Calculated properties

Calculations on CaAg2GeS2Se2 (C2) with TM yield a mean electron effective mass of 0.25 electron masses.